Calculated properties

ZrY2Sb3(001) in I4/mmm, tetragonal (9.0 Å film) was studied in HSE (remark: doubtful: it includes the strain energy of another functional's geometry), where its E_surf equals 0.58 J/m².
The (010) surface of Hf2ZrTiN4 in C2/m (7.9 Å film) was studied in LDA (remark: doubtful: it includes the strain energy of another functional's geometry), where its E_surf equals 3.37 J/m².
Within PET-OMat-S (machine-learned potential), the (001) surface of Rb2CdO2 in Pbcn (9.4 Å film) is found to have an E_surf of 0.30 J/m².
Within HSE, the (110) surface of La2InGa in P4/mmm (5.4 Å film) (remark: doubtful: it includes the strain energy of another functional's geometry) is found to have an E_surf of 0.83 J/m².
Zr4HfC4(100) in I4/m, tetragonal (11.1 Å film) was studied in r2SCAN+SOC (remark: doubtful: it includes the strain energy of another functional's geometry), where its E_surf equals 2.31 J/m².
Within HSE, the (10-11) surface of Y2Hf2Ir3 in R-3m (7.8 Å film) (remark: doubtful: it includes the strain energy of another functional's geometry) is found to have an E_surf of 1.98 J/m².
Within PET-OMat-S (machine-learned potential), AlBiTe3(010) in P2_1/m, monoclinic (12.4 Å film) is found to have an E_surf of 0.14 J/m².
MnNbTaB4(010) in Imm2, orthorhombic (4.8 Å film) was studied in r²SCAN (remark: doubtful), where its E_surf equals 3.53 J/m².
VSc2C2(010) in C2/c, monoclinic (4.8 Å film) was studied in r²SCAN, where its E_surf equals 2.15 J/m².
Within PET-OMat-S (machine-learned potential), Zn2Pd8Sb(110) in C2/m, monoclinic (3.9 Å film) is found to have an E_surf of 1.39 J/m².
Within BEEF-vdW, the (110) surface of Co5GeSi4 in P4/m (13.6 Å film) (remark: doubtful: it includes the strain energy of another functional's geometry) is found to have an E_surf of 1.18 J/m².
Nb3TaO8(001) in Immm, orthorhombic (10.5 Å film) was studied in GGA-PBEsol, where its E_surf equals 1.10 J/m².
AgAuHf(100) in P4/nmm, tetragonal (10.3 Å film) was studied in HSE (remark: doubtful: it includes the strain energy of another functional's geometry), where its E_surf equals 1.58 J/m².
A (010)-oriented surface of Cu2SnS3 (dicopper tin trisulfide) in Fdd2, orthorhombic (11.4 Å film) was studied in HISS (remark: doubtful: it includes the strain energy of another functional's geometry), where its E_surf equals 0.50 J/m².
The (11-20) surface of Zn5Se3Te2 in R3m (8.2 Å film) was studied in SCAN+rVV10 (remark: doubtful: it includes the strain energy of another functional's geometry), where its E_surf equals 0.41 J/m².
Within HSEsol, CuNiPdLa2(110) in P2_1/m, monoclinic (14.1 Å film) (remark: doubtful: it includes the strain energy of another functional's geometry) is found to have an E_surf of 1.24 J/m².
Within HSE, the (101) surface of BaMgAu in P4/nmm (7.9 Å film) (remark: doubtful: it includes the strain energy of another functional's geometry) is found to have an E_surf of 0.59 J/m².
Mo2WO6(001) in P4_2/mnm, tetragonal (8.1 Å film) was studied in r²SCAN, where its E_surf equals 1.32 J/m².
Within HSE, GaZnAg(11-20) in P3m1, trigonal (5.8 Å film) (remark: doubtful: it includes the strain energy of another functional's geometry) is found to have an E_surf of 0.77 J/m².
Within r2SCAN+SOC, PtNb4(100) in Fmmm, orthorhombic (3.4 Å film) (remark: doubtful: it includes the strain energy of another functional's geometry) is found to have an E_surf of 2.51 J/m².
CuNi2Ru(11-20) in R3m, rhombohedral (7.7 Å film) was studied in HSE (remark: doubtful: it includes the strain energy of another functional's geometry), where its E_surf equals 1.68 J/m².
CoTi3Si2(100) in Pnnm, orthorhombic (12.6 Å film) was studied in r²SCAN, where its E_surf equals 2.29 J/m².
AgKF6(11-20) in R-3m, rhombohedral (3.8 Å film) was studied in HSE, where its E_surf equals 0.07 J/m².
Cr4Mo2V3(10-10) in P-3m1, trigonal (7.2 Å film) was studied in MACE-MPA-0 (machine-learned potential), where its E_surf equals 3.17 J/m².